{"formula": "3C-SiC", "case": "Ga-for-C substitution, q = +1, 2 unpaired spins", "xc": "DFT (r2SCAN)", "remark": "rough, as its electronic state depends on the k-points", "on-site force constant of Ga (softest direction) [eV/Å²]": 14.4, "on-site force constant of Ga (intermediate direction) [eV/Å²]": 14.4, "on-site force constant of Ga (stiffest direction) [eV/Å²]": 24.5}